First-principles data

optB88-vdW//r2SCAN+rVV10 predicts that the reaction MoOCl4 → MoOCl3* + Cl* at a full inhibitor layer of pyridine (bound by pyridine → C5H4N* + ½ H2; 4.5 per nm²), less one molecule per cell, on pristine TiN(100) (1.78 nm² supercell) (remark: not checked against measurements) has an E(adsorbed products) − E(separated reactants) of -2.45 eV.
optB88-vdW//rev-vdW-DF2 predicts that the bond scission of adsorbed CH3CNHCH that gives CH3CNHC* and H* on ruthenium (10-15) (remark: not checked against measurements) has a reaction energy at infinite separation of the adsorbed species of -0.64 eV.
rev-vdW-DF2 gives SiH3SiHSiH3(ads) → SiH3SiH(ads) + SiH3(ads) on hexagonal MoSi2(10-11) (Si termination) (remark: not checked against measurements; the surface itself rearranges) a reaction energy at infinite separation of the adsorbed species of -0.96 eV.
r2SCAN+rVV10//rev-vdW-DF2 predicts that the loss of one Br ligand from Al(CH3CH(CH2)CH3)Br2* to form Al(CH3CH(CH2)CH3)Br* and Br* on Al3Ta(110) with Al termination (remark: this method puts whole depositions too far uphill) has a reaction energy at infinite separation of the adsorbed species of 0.41 eV.
optB88-vdW//r2SCAN+rVV10 gives the reaction MoO2Cl2 → MoO2Cl* + Cl* at a full inhibitor layer of butylphosphonic acid (bound by BuPO3H2 → PC4H10O3* + ½ H2; 5.4 per nm²), less one molecule per cell, on bare W(110) (1.48 nm² cell) (remark: not checked against measurements; other bonds change too; the inhibitors move aside, over an unknown barrier; the reference layer relaxed to a lower form) an E(adsorbed products) − E(separated reactants) of -2.32 eV.
rev-vdW-DF2 gives the reaction CH3CH* → CH2CH* + H* on Si-terminated C54-TiSi2(111) (remark: not checked against measurements) a reaction energy at infinite separation of the adsorbed species of 0.01 eV.
rev-vdW-DF2//r2SCAN+rVV10 predicts that the reaction O-H* + HfCp2Cl2 → O-Hf(C5H5)Cl2* + CpH (HfCp2Cl2 = dichlorobis(cyclopentadienyl)hafnium) on hydroxylated monoclinic ZrO2(-111), with 4.5 bridging OH per nm² (1.33 nm² cell) (remark: not checked against measurements; other bonds change too; the gaseous product is hardly bound there) has an E(adsorbed products) − E(separated reactants) of -0.59 eV.
rev-vdW-DF2 predicts that the reaction Ir(MeCp)(chd)* + O* → Ir(chd)* + cyclo[C(CH3)(O)CHCHCHCH]* on Ir(111) (chd: 1,3-cyclohexadiene) (remark: this method puts whole depositions too far uphill) has a reaction energy at infinite separation of the adsorbed species of -2.54 eV.
HSE06-D3(BJ)//r2SCAN+rVV10 gives the reaction Mo(CO)6 → Mo(CO)5* + CO at a full inhibitor layer of butylphosphonic acid (bound by BuPO3H2 + OH* → PC4H10O3* + H2O; 3.4 per nm²), less one molecule per cell, on amorphous SiO2 with 4.1 OH per 100 Å² of surface (1.45 nm² supercell) (remark: not checked against measurements; one patch of a glass that a learned potential made; the slab has a lower form) an E(adsorbed products) − E(separated reactants) of 0.95 eV and a ΔE, separated reactants → separated products of 1.10 eV.
rev-vdW-DF2 gives the bond scission of adsorbed SiBr3 that gives SiBr2* and Br* on molybdenum (111) (remark: not checked against measurements) a reaction energy at infinite separation of the adsorbed species of -0.99 eV.
r2SCAN+rVV10 gives the etch step SOCl2(g) → Cl (on 1 Hf) + SOCl (on 2 Hf and 1 O) (SOCl2 breaking its S-Cl bond) on clean (-111)-oriented slab of monoclinic HfO2 (1.31 nm² surface cell) (remark: not checked against measurements) a reaction energy referenced to the separated reactants of -2.93 eV.
optB88-vdW//rev-vdW-DF2 predicts that the reaction Rh(C2H4)2(acac)* + O* → Rh(C2H4)2* + CH3C(O)2CHC(CH3)O* on Rh(111) (acac: acetylacetonate) (remark: this method puts whole depositions too far uphill) has a reaction energy at infinite separation of the adsorbed species of 0.94 eV.
rev-vdW-DF2 on r2SCAN+rVV10 geometries predicts that the reaction Si-C + HF → Si-F + H-C of one molecule with one Si-C bond in amorphous Si42C10O64 cell representing H-free SiOC with 9 at.% C (single site chosen for low TS energy, bond length: 2.05 Å, attacked Si coordination: 2 O + 2 C, leaving C coordination: 4 Si, angles to the bond at that C: 100°, 101°, 113°) (remark: the same calculation in r2SCAN+rVV10 missed its lab check on reaction energies; the glass is a bond-switching model) has a reaction energy ΔE referenced to the isolated molecule and the bare glass, negative if favorable of -1.17 eV.
r2SCAN on r2SCAN+rVV10 geometries gives the reaction Ti-O + H2O → Ti-OH + H-O of one molecule with one Ti-O bond in SrTiO3 in non-crystalline form (single site picked for low TS energy, d(Ti–O) = 1.8 Å, attacked Ti coordination 5 O, leaving O coordination 1 Ti + 3 Sr, angles to the bond at that O = 94°, 105°, 156°) (remark: the same calculation in r2SCAN+rVV10 missed its lab check on reaction energies; a learned potential made the glass; other bonds change too; the search is unsure in glasses with a metal; the molecule splits at another bond first; the attacked bond doesn't fully break) a reaction energy ΔE referenced to the isolated molecule and the bare glass, negative if favorable of -0.75 eV.
HSE06-D3(BJ)//r2SCAN+rVV10 gives the reaction Br* + H* → HBr(g) (recombinative desorption) at two bonded surface atoms (Si-Br and C-H) on otherwise H-covered 4H-SiC(11-20) (1.07 nm² surface cell) (remark: not checked against measurements) an E_rxn to fully separated products of 4.17 eV, a ΔE_rxn (adsorbed products, before desorption) of 3.70 eV and an E_des of the gaseous product of 0.47 eV.
r2SCAN+rVV10//rev-vdW-DF2 predicts that bond scission in CHCCH* to give CHC* and CH* on the NiSi(111) slab terminated by Ni and Si and precovered with silicon at 10.4 atoms/nm² (surface cell area 1.16 nm²) (remark: not checked against measurements; the surface itself rearranges) has a reaction energy at infinite separation of the adsorbed species of -0.44 eV.